DFT results

Al substituting for Si (next to 5 Si and 5 W) in W2GeSi3 (Aem2) (16.7% Al) was studied in DFT (LDA), where its near-Fermi-level density of states (DOS, window half-width ≈ 0.4 eV) equals 0.239 states/eV per atom.
The (100) surface of ZrHf3O8 (Cmmm) (10.3 Å film) was studied in DFT-PBEsol, where its calculated lowest direct band-gap energy E_dir equals 2.657 eV.
Within SevenNet-0 (machine-learned potential), a bromine-on-sulfur substitution (next to 3 W) in NbWS4 (niobium tungsten sulfide) (P-6m2) (1 in 16) (remark: doubtful: it includes the strain energy of another functional's geometry) is found to have an energy of substitution of 0.83 eV.
A sheet of SnGeSe4 (P2/m) (1 layer) was studied in PBE+D3(BJ), where its calculated lowest direct band-gap energy E_dir equals 0.390 eV.
A neutral gallium-site vacancy (4-fold site) in inverse spinel magnesium gallate (Imma) (28-atom cell) was studied in DFT-PBEsol, where its net spin magnetisation per cell equals 2.999 μ_B and its maximum site-projected spin moment equals 0.528 μ_B.
Within vdW-DF-C09, the (100) surface plane of lithium iron arsenide (LiFeAs) (P4/nmm) (5.7 Å film) is found to have an E_vac − E_F of 3.90 eV.
The (11-20) surface plane of GaAlN2 (gallium aluminum nitride) (R-3m) (8.9 Å film) was studied in DFT (LDA), where its IP equals 5.01 eV.
Within revPBE, a 2D form of Sb4SeSTe4 (remark: doubtful) is found to have an IP of 5.46 eV.
The (100) surface plane of sodium iron arsenide (NaFeAs) (P4/nmm) (5.8 Å film) was studied in DFT-PBEsol (remark: doubtful), where its near-Fermi-level density of states (DOS, window half-width ≈ 0.2 eV) equals 1.155 states/eV per atom.
Cd2HgSe2S (P3m1) was studied in DFT-PBEsol, where its highest phonon frequency at q = 0 for the cell used in the calculation equals 280.2 cm^-1 and its excess enthalpy over a mechanical mixture of P3m1 Cd2HgS3 and P3m1 Cd2HgSe3 equals -0.864 meV atom⁻¹.
elemental silver (Ag) (C2/m) was studied in DFT-PBE, where its unit-cell edge length a equals 4.116 Å, its lattice constant b equals 4.174 Å, its cell length c equals 2.909 Å and its conventional-cell β equals 134.5 degrees.
Within DFT-PBE, the (001) surface plane of WCr2Si6 (tungsten chromium silicide) (C222) (6.4 Å film) (remark: doubtful) is found to have an E_vac − E_F of 4.37 eV.
Within DFT-PBEsol, the (010) surface plane of Mg2HgZnSe4 (magnesium mercury zinc selenide) (Cm) (8.4 Å film) is found to have an IP of 6.00 eV.
Within PBE0@PBE, a 2D form of molybdenum disulphide (MoS2) is found to have a calculated widest gap in the density of states around E_F of 2.982 eV and a calculated energy of the lowest unoccupied state relative to the highest occupied state of 2.982 eV.
The (11-20) surface plane of Cd2ZnS3 (cadmium zinc sulfide) (P3m1) (8.1 Å film) was studied in PBE+D3(BJ), where its conduction band minimum below the vacuum level equals 4.18 eV.
Within DFT-PBE, TaNbP2 (tantalum niobium phosphide) (Pc) (remark: doubtful: it includes the strain energy of another functional's geometry) is found to have a ΔH_f of -0.99 eV atom⁻¹.
Within DFT-r2SCAN, a 2D form of Bi2Br3Cl3 (remark: doubtful) is found to have an IP of 7.77 eV.
HfZrCu intermetallic (I4mm) was studied in PET-MAD-S 1.6 (machine-learned potential), where its lowest zone-centre optic mode frequency (negative when imaginary) equals 137.5 cm^-1.
romarchite (stannous oxide) was studied in rSCAN, where its near-Fermi-level density of states (DOS, window half-width ≈ 0.4 eV) equals 0.033 states/eV per atom.
The (100) surface plane of TiNbO4 (titanium niobium oxide) (Imm2) (5.9 Å film) was studied in DFT-r2SCAN, where its E_vac − E_F equals 3.67 eV.
A 2D form of Sb2STe2 (R3m) (3 layers) was studied in MACE-MPA-0+D3(BJ) (machine-learned potential), where its cleaving energy equals 0.53 J/m2.
Within DFT-PBEsol, a neutral lithium-site vacancy (site 3 of 8) in Li16TaNbP8O (R3) (27-atom cell) (remark: doubtful) is found to have a net spin magnetisation per cell of 0.327 μ_B and a maximum site-projected spin moment of 0.020 μ_B.
Within DFT-PBEsol, Ba2SrPbTi4O12 (Cm) is found to have an average electron effective mass of 0.68 m₀.
Within DFT-PBEsol, TaNbC2 (tantalum niobium carbide) (P-6m2) is found to have a near-Fermi-level density of states (DOS, window half-width ≈ 0.4 eV) of 0.422 states/eV per atom.